Calculated properties

LDA (VWN) predicts that Ca1 Fe2 P1 Si1 in I4mm has a D(E) averaged from about 0.2 eV below to about 0.2 eV above EF of 0.777 states/eV per atom.

r²SCAN+SOC gives SnPb2O4 in P1 a calculated VBM–CBM gap of 2.26 eV.

r2SCAN gives SrZn2Cl5F in Cm (remark: doubtful) a hole effective mass (harmonic mean over directions) of 2.895 m_0.

vdW-DF-C09 predicts that Mg2 N2 Zn1 in I4/mmm (-1% axial strain in the [100] direction) has a strain-induced change in total energy of 0.902 meV atom⁻¹ and a longitudinal stress in uniaxial tension (+) or compression (−) of -2.593 GPa.

PBEsol predicts that Al1 B1 N2 in Pmc2₁ (+0.5% isotropic strain within the (001) plane) has a calculated VBM–CBM gap of 3.89 eV.

optB88-vdW gives CdHg4Se3Te2 in Imm2 (+1.6% biaxial strain in the (001) plane) a calculated VBM–CBM gap of 0.00 eV.

optPBE-vdW predicts that Eu1 H1 O1 in R3̄m has an atomic volume of 13.9 Å^3/atom.

PBEsol gives As4 Ba1 H4 Sr3 in Imm2 an atomic volume of 23.6 Å^3/atom.

LDA gives C1 Si1 Sn2 in P6̄m2 a D(E) averaged from about 0.2 eV below to about 0.2 eV above EF of 0.146 states/eV per atom.

PBEsol gives Ni1 Rh1 Ru2 in P2/m (remark: doubtful: the average over energy may be far from the value at the Fermi level itself, and can even change the other way) a D(E) averaged from about 0.2 eV below to about 0.2 eV above EF of 1.327 states/eV per atom.

PET-OMat-S (machine-learned potential) predicts that Ga1 Mo2 Ni1 in F4̄3m (remark: without LO-TO splitting) has a highest phonon wavenumber at q = 0 (without LO–TO splitting) of 215 cm⁻¹.

r2SCAN gives K2ScTlI6 in R3 a D_calc of 3.995 g/cm3, a ⟨dNN⟩ of 3.081 Å, an a-axis length of 8.523 Å, a c lattice constant of 21.58 Å and a ⟨dNN⟩ (Sc site, 6-fold coordination) of 2.912 Å.

MACE-MPA-0 (machine-learned potential) predicts that Al9 Ta2 W1 in Fmmm (remark: without LO-TO splitting) has a highest phonon wavenumber at q = 0 (without LO–TO splitting) of 384 cm⁻¹.

HSE06 predicts that disilicon dinitride oxide in Cmc2₁ (-1.5% isotropic strain within the (010) plane) has a calculated Eg (direct) of 6.913 eV.

GFN1-xTB (tight binding) gives Ge3 Si2 Sn1 in P3m1 (biaxially strained by -1.5% in the (0001) plane, cell otherwise fixed) a strain-induced change in total energy of 6.138 meV atom⁻¹ and an average in-plane stress (tensile positive) of -2.693 GPa.

MACE-MPA-0 (machine-learned potential) gives Cd3 Mn1 Se4 in P4̄2m a Debye characteristic temperature from elastic data of 174.4 K.